DFT (LDA) predicts that ZrTi4Nb3N8 in #160 (+1% uniaxial strain along [0001]) has a mean transverse strain of -0.318 %. DFT-PBE gives CdMn2ZnTe4 in #160 (-0.8% uniaxial strain along [11-20]) a mean transverse strain of 0.266 %. DFT-PBE gives CdHgSTe in #156 (+0.5% uniaxial strain along [0001]) a mean transverse strain of -0.145 %. r2SCAN+rVV10 gives GeSb2S4 in #160 (-1% uniaxial strain along [0001]) a mean transverse strain of 0.164 %. DFT-PBE predicts that MgZn4S4Se in #160 (+4.5% uniaxial strain along [0001]) has a mean transverse strain of -0.988 %. DFT-PBE gives CdHgSe2 in #156 (+0.75% uniaxial strain along [1-100]) a mean transverse strain of -0.268 %. DFT-r2SCAN predicts that MgNi4S6 in #148 (-0.5% uniaxial strain along [0001]) has a mean transverse strain of 0.155 %. DFT (LDA) predicts that BaPbZr2O6 in P4/mmm (-1.5% uniaxial strain along [110]) has a mean transverse strain of 0.446 %.